Calculated properties

| Compound | Symmetry | Case | Method | Remark | Result |
|---|---|---|---|---|---|
| iron cobalt aluminum arsenide (FeCoAl₂As₂) | R3̄m | - | MACE-MPA-0 (machine-learned potential) | - | shear modulus (VRH average) 38.71 GPa; Hill-averaged Young's modulus 100.3 GPa; elastic stiffness constant C11 129.6 GPa; elastic stiffness constant C12 64.47 GPa; elastic stiffness constant C13 58.36 GPa; elastic stiffness constant C33 115.4 GPa |
| chromium nitride | I4/mmm | +1.5% shear strain between [110] and [001] | DFT-PBEsol | doubtful | electronic density of states near the Fermi level (within about 0.4 eV) 0.631 states/eV per atom |
| WReO6 | P4/mmm | -0.75% biaxial strain in the (001) plane | DFT-PBE | - | calculated band gap 0.00 eV |
| MgCdGeSiO₆ | R3 | +3% biaxial strain in the (0001) plane, other dimensions held | DFT (r2SCAN) | - | conduction-band effective mass 0.30 m_0 |
| ordered PtS₀.₅Se₁.₅ | P3m1 | - | DFT (LDA) | doubtful: it includes the strain energy of another functional's geometry | formation energy per atom -0.40 eV/atom |
| zirconium vanadium nitride (Zr₂VN₃) | C2/m | -1% biaxial strain in the (001) plane | DFT-PBEsol | - | cell parameter a 13.70 Å; cell length b 3.120 Å; c-axis length 3.113 Å; crystallographic density Dx 7.057 g/cm3; mean nearest-neighbour distance 2.157 Å; shortest N–neighbor distance in the first coordination shell 2.115 Å |
| hafnium tungsten oxide (HfWO₅) | I4mm | - | DFT-PBE | - | calculated band gap 1.56 eV |
| PtSeTe | P3m1 | - | rev-vdW-DF2 | - | cell parameter a 3.940 Å; c-axis length 5.046 Å; crystallographic density Dx 9.832 g/cm3; mean nearest-neighbour distance 2.625 Å |
| Bi2Te3 | - | sheet, +2% biaxial strain in its plane | SCAN | - | strain energy 5.222 meV/atom; mean in-plane stress (σxx + σyy)/2 (negative in compression) 1.380 N/m |
| ordered Mg₀.₅Zn₀.₅O | P3m1 | - | DFT-PBEsol | - | cell parameter a 3.267 Å; c-axis length 5.129 Å; crystallographic density Dx 4.261 g/cm3; mean nearest-neighbour distance 1.973 Å; shortest O–neighbor distance in the first coordination shell 1.965 Å; d_max from O to its first coordination shell 1.989 Å |
| TiVSiGe | Pm | +1.6% biaxial strain in the (010) plane, other dimensions held | DFT (LDA) | - | electronic density of states near the Fermi level (within about 0.2 eV) 0.674 states/eV per atom; Fermi velocity averaged over the Fermi surface 3.273 10⁵ m/s |
| indium gallium aluminum nitride (In₄Ga₃AlN₈) | Pm | +2% biaxial strain in the (001) plane | HSE06@PBE | - | calculated lowest direct bandgap 1.462 eV |